Computed values

## Sn$_{17}$Ge$_{2}$ in #1
HSEsol results
net spin moment: 0.0 μ_B/atom

## NiBeSi in #216
DFT-r2SCAN results
net spin moment: 0.0 μ_B/atom

## TiNiCu$_{2}$ in #139
DFT-r2SCAN results
net spin moment: 0.0 μ_B/atom

## NaMoO$_{2}$ in #2
DFT-r2SCAN results
net spin moment: 0.0 μ_B/atom

## Mg$_{30}$FeVO$_{32}$ in #123
r2SCAN+U results
remark: the magnetic order is undecided
net spin moment: 0.1 μ_B/atom

## Ga2AlV3O12 in P-1
DFT-r2SCAN results
net spin moment: 0.0 μ_B/atom

## AlTeI in #62
r2SCAN+rVV10 results
net spin moment: 0.0 μ_B/atom

## TaNb$_{5}$Sn$_{2}$ in #123
DFT-r2SCAN results
net spin moment: 0.0 μ_B/atom

## Na$_{2}$MgSi in #194
r2SCAN+rVV10 results
net spin moment: 0.0 μ_B/atom

## TaOsSb in #216
optB86b-vdW results
net spin moment: 0.0 μ_B/atom

## Cu2ZnGe5P8 in P1
r2SCAN+rVV10 results
net spin moment: 0.0 μ_B/atom

## (NH4)6Zn6RhF21 in R-3
r2SCAN+rVV10 results
net spin moment: 0.0 μ_B/atom

## Zr2Nb4In in P4/nmm
r2SCAN+rVV10 results
net spin moment: 0.0 μ_B/atom

## Rh$_{8}$ZnSi$_{3}$ in #6
DFT-r2SCAN results
net spin moment: 0.0 μ_B/atom

## Nb$_{3}$Tc$_{2}$Ru$_{2}$Zn$_{2}$ in #139
DFT-PBEsol results
net spin moment: 0.0 μ_B/atom

## CsCdIBr$_{2}$ in #123
DFT-r2SCAN results
net spin moment: 0.0 μ_B/atom

## KSrBiTeO$_{6}$ in #2
DFT-r2SCAN results
net spin moment: 0.0 μ_B/atom

## ScAlO3 in P63/mmc
DFT-r2SCAN results
net spin moment: 0.0 μ_B/atom

## MgBeTe$_{2}$ in #122
DFT-r2SCAN results
net spin moment: 0.0 μ_B/atom

## Li$_{2}$HfPt$_{2}$Au in #123
DFT-r2SCAN results
net spin moment: 0.0 μ_B/atom

## Cd$_{4}$ZnS$_{5}$ in #82
r2SCAN+rVV10 results
net spin moment: 0.0 μ_B/atom

## TiRuAl2Si2 in F222
DFT-r2SCAN results
remark: the magnetic order is undecided
net spin moment: 0.1 μ_B/atom

## Tl2Pd3Te4 in Fddd
DFT-HSE06 results
net spin moment: 0.0 μ_B/atom

## calcium imide in #160
vdW-DF3-opt2 results
net spin moment: 0.0 μ_B/atom

## Cu$_{3}$O$_{4}$ in #14
r2SCAN+U results
net spin moment: 0.0 μ_B/atom

## pyrochlore Sm$_{2}$Pt$_{2}$O$_{7}$
DFT-HSE06 results
remark: 4f moments left out
net spin moment: 0.0 μ_B/atom

## Sc2Hf2InGaN2 in P3m1
DFT-r2SCAN results
net spin moment: 0.0 μ_B/atom

## Be4NbVN6 in P1
DFT-r2SCAN results
net spin moment: 0.0 μ_B/atom

## Ni$_{5}$HfO$_{4}$(BO$_{3}$)$_{2}$ in #62
r2SCAN+U results
net spin moment: 0.0 μ_B/atom

## AgGa$_{2}$AsS$_{2}$ in #58
DFT-r2SCAN results
net spin moment: 0.0 μ_B/atom

## YMg$_{9}$ in #65
DFT-r2SCAN results
net spin moment: 0.0 μ_B/atom

## Zr$_{2}$MoN$_{2}$ in #129
DFT-r2SCAN results
net spin moment: 0.0 μ_B/atom